Within r2SCAN, the Σ17 (223)[1-10] symmetric tilt grain boundary in L12 Al3Sc is found to have a radius of the largest interstitial hole, to the nearest nucleus of 2.30 angstrom. Within r2SCAN, scandium at an interstitial site (Sc$_{i}$) in diamond cubic Si [Fd$\bar{3}$m, No. 227] (total magnetic moment 2 μB for q = +1 and 3 μB for q = 0) (remark: the spin is unsure; this method missed its lab check) is found to have a (0/+1) thermodynamic transition level above the valence band edge of 0.60 eV and a (0/+1) thermodynamic transition level below the conduction band edge of 0.18 eV. When Si (Fd-3m) is measured, the defect level below the conduction band is 0.21 eV (for Sc, donor, interstitial, DLTS). A Zn atom (bonded to 4 O at 1.89 to 2.01 Å) (the lower in coupling of 2 such) in non-crystalline InGaZnO$_4$ (defect-free, melt-quenched sample 6) was studied in r²SCAN with semicore states (remark: such values missed their lab check; a learned potential made the glass), where its ⁶⁷Zn C_Q equals -21.1 MHz. Within RPBE ΔSCF on r²SCAN+rVV10 geometries, a Cl atom (in Cl3Ti; bonded to Ti, and to Ti of the surface; one of 3 alike) of reacted TiCl4 (split into Cl3Ti (on Si and Ti) and Cl (on Ti)) on clean C54 TiSi$_2$(001) surface (coverage = 0.64/nm2) (remark: not checked against measurements; the thin slab distorts; the surface is metastable, as it has a lower form; other products may be lower) is found to have a Cl 2p3/2 BE shift (after adding the work function of the surface without adsorbates, reference: Cl attached to Ti in TiCl$_4$ vapor) of -2.99 eV.